We ran r²SCAN on HSE06 geometries on the lithium-phosphorus pair (Li_{Ga}–P_{N}) in α-GaN (charge -1, spin 1/2, about C3v symmetry, nucleus: Ga with 4 N at 1.94 to 1.95 Å, 4.72 Å from the atom with the most spin, mean of 6 alike) and found that its e²qQ/h for ⁶⁹Ga is 1.89 MHz and its N↑ − N↓ in the atom's Voronoi cell is 0.001 electrons.
When MgZnO2 (Pmc2₁) with Hf replacing 3.12% of the Zn atoms, a dopant density of 6.6×10²⁰ cm⁻³ (periodically doped ordered alloy, neutral impurities, r2SCAN cell parameters from before doping, excluding SOC) is calculated with LAK on r²SCAN geometries (remark: not checked against measurements), the host-core-aligned shift of the valence band maximum (VBM) with doping is -0.016 eV, the remaining spectral weight at the top of the valence band is 89 % and the fraction of the valence band edge state on hafnium is 0.0 %.
When the gas-phase dissociative electron attachment e⁻ + W(CO)5(NMe3) → W(CO)5⁻ + NMe3 is calculated with ωB97M-V//ωB97X-D3(BJ) (remark: not checked against measurements), the thermodynamic energy threshold E_thr at 0 K is -0.53 eV.
We ran r²SCAN+rVV10 on a slab model of the tetragonal HfO2 (101) surface (P42/nmc, free-standing, 5 cation layers) (hkl in the 3.6 × 3.6 × 5.2 Å cell setting, 1 HCl/45 Å² adsorbed on each face) (remark: not checked against measurements; the bare film is only metastable; sensitive to the arrangement of H) and found that its shift in bulk-based ionization potential from the bare-slab value (averaged over both surfaces) is 0.45 eV.
We ran ωB97X-D3(BJ) on the product complex of the gas-phase ligand exchange SiH2(CH3)(N(CH3)2) + Al(CH3)3 → SiH(CH3)2(N(CH3)2) + AlH(CH3)2 (multiplicity: singlet) and found that its entropy relative to the separated reactants at 298 K and 1 bar is -207.1 J/(mol K), its N–Al distance for the extra bond between the two reactants is 2.06 Å, its bond order (Mayer) of the additional N···Al bonding interaction between the reactants is 0.45 and its Hirshfeld charge of the first reactant fragment is 0.16 e.
We ran r2SCAN on an O atom (bonded to 1 In and 2 Ga; 1.99 Å from the defect) at interstitial H (charge +1; as a hydroxyl; nearest metals In at 2.6 Å, In at 2.8 Å, In at 2.8 Å, Ga at 3.3 Å and In at 3.6 Å) in amorphous indium gallium oxide with an atomic In:Ga ratio of 2:1 (remark: such values missed their lab check; a learned potential made the glass) and found that its nuclear quadrupole coupling constant C_Q of ¹⁷O is 2.80 MHz and its quadrupole asymmetry parameter η is 0.61.
When the etch step (*Si)2(*SiH)Si• + XeF2(g) → (*Si)2(*SiH)SiF + XeF(g) (the dangling bond taking F from XeF2) on (2×1)-reconstructed Si(100) surface with each dimer atom capped by a single H (supercell cross-section 1.18 nm²) is calculated with rev-vdW-DF2//r²SCAN+rVV10 (remark: not checked against measurements; other bonds change too), the reaction energy from separated reactants to separated products is -2.98 eV, the relative energy of the adsorbed product state (separated reactants = 0) is -5.85 eV and the desorption energy of the gas-phase product is 2.87 eV.
We ran r2SCAN on a Ga atom (bonded to 5 O; 2.38 Å from the defect) at interstitial H (charge +1; as a hydroxyl; nearest metals Ga at 2.4 Å, Ga at 2.5 Å, Zn at 2.5 Å, Ga at 2.6 Å and Ga at 3.4 Å) in amorphous gallium zinc oxide with an atomic Ga:Zn ratio of 2:1 (remark: such values missed their lab check; a learned potential made the glass; includes a lasting rearrangement of the glass) and found that its nuclear quadrupole coupling constant C_Q of ⁷¹Ga is 11.7 MHz and its quadrupole asymmetry parameter η is 0.85.
When lanthanum at the indium position (La_{In}) in wurtzite InN (space group P63mc) (zero net charge) is calculated with PBEsol (remark: the host's gap nearly or wholly closes in this functional), the on-site force constant of La along the softest direction is 11.8 eV/Å², the middle eigenvalue of the on-site force-constant matrix of La is 13.6 eV/Å² and the on-site spring constant k_max of lanthanum in the direction of greatest stiffness is 13.6 eV/Å².
When a Ga atom (bonded to 4 O at 1.81 to 1.87 Å) (the 2nd highest in coupling of 3 such) in amorphous gallium zinc oxide with an atomic Ga:Zn ratio of 5:1 (no defects, quench #5) is calculated with r²SCAN with semicore states (remark: such values missed their lab check; a learned potential made the glass; the sign means little, as η is near 1), the nuclear quadrupole coupling constant C_Q of ⁷¹Ga is -7.7 MHz.
We ran r²SCAN with semicore states on an In atom (bonded to 5 O at 2.05 to 2.34 Å) in amorphous indium gallium zinc oxide with an atomic ratio of In:Ga:Zn = 1:3:2 (no defects, quench #6) (remark: such values missed their lab check, which had only other elements; a learned potential made the glass) and found that its C_Q (e²qQ/h) of ¹¹⁵In is -265 MHz.
We ran r²SCAN+rVV10 on the removal of one surface atom as H2O(g) on hydroxylated MgO(111), with 13.1 bridging OH per nm², after adsorbing 8.7 HCl per nm² (0.92 nm² cell) (remark: not checked against measurements; a rebuilt layer, which a real surface needn't reach; an upper bound) and found that its removal energy at the easiest site found, with any ligands taken from the surface is 1.10 eV.
When the reaction O-H* + ZrCp(NMe2)3 → O-Zr(C5H5)(NMe2)2* + HNMe2 (first ligand exchange) on hydroxylated wurtzite ZnO(10-10), with 3.0 terminal OH, 3.0 bridging OH and 3.0 H2O per nm² (1.34 nm² cell) is calculated with HSE06-D3(BJ)//r²SCAN+rVV10 (remark: not checked against measurements), the E_ads of the unreacted molecule (negative = bound) is -0.99 eV, the reaction energy from separated reactants to separated products is -1.73 eV, the energy change from separated reactants to products still adsorbed on the surface is -1.78 eV and the desorption energy of the gaseous product is 0.05 eV.
We ran G0W0@ωB97X-D3(BJ)//ωB97X-D3(BJ) on gaseous SiFBrI2 (name: bromofluorodiiodosilane) and found that its binding energy of the occupied level numbered 1 from the HOMO, degenerate sets counted once is 10.1 eV, its binding energy of the occupied level numbered 2 from the HOMO, degenerate sets counted once is 10.3 eV, its binding energy of the occupied level numbered 3 from the HOMO, degenerate sets counted once is 10.6 eV, its binding energy of the occupied level numbered 4 from the HOMO, degenerate sets counted once is 10.9 eV, its binding energy of the occupied level numbered 5 from the HOMO, degenerate sets counted once is 11.3 eV and its binding energy of the occupied level numbered 6 from the HOMO, degenerate sets counted once is 11.8 eV.
We ran ωB97M-V/SMD//B3LYP-D4 on the aqueous cleavage of the Si-O bond of the silicon oxynitride cluster model Si(NH2)(OH)2-OSiH3 by F⁻ with NH4⁺ (microsolvated by 3 additional H2O, c(preassociated etchant) = 1 mol/L, associative path) (remark: this method missed its lab check) and found that its ΔG‡ at 25 °C (maximum rise in G from the reactants or any prior minimum) is 56.8 kJ mol⁻¹ and its per-bond log10 TST rate (rate in s⁻¹) for 1 M preassociated etchant at T = 25 °C is 2.8.
When tantalum interstitial in amorphous Ni50Zr50 (relaxation started from the biggest holes in the network, averaged over sites) is calculated with PBEsol on r²SCAN geometries (remark: not checked against measurements; a learned potential made the glass), the E_sol vs. bulk Ta is 0.62 eV and the solution energy at the saddle point of the lowest-barrier hop, relative to bulk Ta is 1.93 eV.